DFT-r2SCAN gives a gallium–arsenic divacancy (V_Ga–V_As) in zinc-blende AsGa (charge 0) an average partial charge from Bader analysis of 3 arsenic atoms 2.8 Å away from the defect center of -0.52 e, an average partial charge from Bader analysis of 3 gallium atoms 3.6 Å away from the defect center of 0.61 e, an average partial charge from Bader analysis of 6 gallium atoms 4.1 Å away from the defect center of 0.64 e, an average partial charge from Bader analysis of 3 gallium atoms 4.9 Å away from the defect center of 0.64 e and an average partial charge from Bader analysis of 2 arsenic atoms 5.1 Å away from the defect center of -0.67 e.